Task: estimate the r²SCAN+rVV10 result for the band of the symmetric Si-O stretch of O bonded to Mo and Si (mixed with the Si-O stretch of O bonded to Mo and Si; Mo-O stretch of O bonded to Mo and Si; one mode per cell) at the reacting site after the step O-H* + (O)2MoCl3* → (O)3MoCl2* + HCl (earlier: MoCl5 binds at O-H and loses Cl as HCl, then the grafted group loses Cl as HCl to another O-H) on amorphous SiO2 with 4.1 OH per nm² (1.5 nm² cell) (remark: such values missed their lab check in r2SCAN+rVV10; one small patch, and a learned potential made the glass; the product may have lower forms).
Answer: ν̃_harm 972 cm^-1

Q: What does B3LYP-D4/C-PCM with no outer waters give for [Sn(NH$_2$OH)(H$_2$O)$_4$]2+ in water (roughly square pyramidal, singlet, ligand bound by 1 O on N, protonated at amine N; ligand, in any protonation state: hydroxylamine)?
A: The maximum harmonic frequency ω$_{max}$ is 3834 cm^-1.

Task: estimate the G0W0@ωB97X-D3(BJ)//ωB97X-D3(BJ) result for gaseous MoEt (name: ethylmolybdenum) (remark: not checked against measurements).
Answer: electron binding energy of occupied level 1, numbered downward from the highest with degenerate levels taken together 7.3 eV, electron binding energy of occupied level 2, numbered downward from the highest with degenerate levels taken together 7.9 eV, electron binding energy of occupied level 3, numbered downward from the highest with degenerate levels taken together 8.2 eV, electron binding energy of occupied level 4, numbered downward from the highest with degenerate levels taken together 8.8 eV, electron binding energy of occupied level 5, numbered downward from the highest with degenerate levels taken together 9.3 eV and electron binding energy of occupied level 6, numbered downward from the highest with degenerate levels taken together 12.1 eV

Q: What does PBEsol on rescaled r²SCAN geometries give for cleavage fracture on a (100) plane decorated with S_Mo substitutional defects in molybdenum in No. 229 (Γ_S = 2.52 nm⁻² (1 per 4 primitive 2D cells), cell charge q = 0, cleaved between atomic planes spaced by 1.58 Å) (remark: the same calculation in r2SCAN missed its lab check; may be of another magnetic state)?
A: The change in relaxed work of separation per S atom (bulk-to-surface segregation energy, negative if embrittling) is -2.75 eV and the relative change in relaxed cleavage energy compared with the pristine crystal is -15.9 %.

Q: What does r²SCAN ΔSCF on r²SCAN+rVV10 geometries give for a C atom (bonded to 3 H and C; C-C 1.50 Å) of intact adsorbed Si(OEt)4 on fluorinated m-HfO$_2$(-111) at a coverage of 18.3 F atoms nm⁻² (adsorbate coverage of 0.76 per nm²) (remark: not checked against measurements; the surface is metastable, as it has a lower form; a bond of the surface opens)?
A: The C 1s XPS binding-energy shift relative to C bonded to 3 H and C in gaseous TEOS is 0.64 eV, the initial-state part of the C 1s shift (relative to C bonded to 3 H and C in gaseous Si(OEt)4) is 1.37 eV and the final-state (screening) part of the C 1s shift (relative to C bonded to 3 H and C in gaseous Si(OEt)4) is -0.73 eV.

Task: estimate the HSE06 on r²SCAN geometries result for an O atom (bonded to 1 In and 2 Ga; 3.50 Å from the defect) at an O vacancy holding one H (charge -1; as H on metal; the missing O was bonded to 1 In, 1 Ga and 1 Zn; nearest metals Ga at 1.6 Å, In at 1.9 Å, Zn at 1.9 Å, Ga at 3.2 Å and In at 3.5 Å) in amorphous InGaZnO$_4$ cooled from the melt at 3 K/ps (remark: such values missed their lab check; a learned potential made the glass; metals trap two of the electrons, and in HSE06 such forms are almost never as stable as charge +1; includes a lasting rearrangement of the glass).
Answer: NQCC C_Q for ¹⁷O 4.33 MHz

Q: What does harmonic transition-state theory on rev-vdW-DF2 give for the reaction Ru(acac)2(CO)2* → Ru(acac)2(CO)* + CO* on Ru(0001) precovered with 4.4 C2H5 per nm² (1.59 nm² cell, acac: acetylacetonate) (remark: this method missed its lab check on clean surfaces' barriers; the layer rearranges into a higher form than its reference, and a lower one may exist; the search may have missed a lower arrangement of the layer; any barrier to entering the layer is left out; may be too fast, as any rise to the separated fragments isn't counted)?
A: The log10 of the reactive sticking probability at 300 °C, assuming no blocking by the layer is -0.8.

Q: What does LDA give for Be+Hf co-substituted rocksalt AlN (cation-site fractions: 25% Be, 25% Hf) (fully relaxed, single Al$_{24}$Be$_{12}$Hf$_{12}$N$_{48}$ SQS) (remark: not checked against measurements)?
A: The a lattice parameter is 4.177 Å.